PbRbCl<sub>3</sub> [P6<sub>3</sub>]
functional: HSE06 hybrid DFT
computed least direct gap: 5.03 eV